Simulation summary

HoAu2 [I4/mmm] by PBEsol+SOC => net magnetic moment μ 1.19 μ_B/atom
Hf3TiN4 [Cmmm], neutral Ti monovacancy (VTi), relative to the pure elements, supercell of 32 atoms by DFT (PBEsol) (remark: doubtful) => formation energy 2.39 eV
Au15AgIn4 [P4/mmm], neutral Au antisite on the In site (AuIn) (site 1 of 2), supercell of 40 atoms by BEEF-vdW => near-Fermi-level density of states (DOS, window half-width ≈ 0.4 eV) 0.316 states/eV per atom
AlN (aluminum nitride), Ge incorporated on the N sublattice (GeN), substitution level 1/24 by DFT (PBEsol) => substitution energy 8.19 eV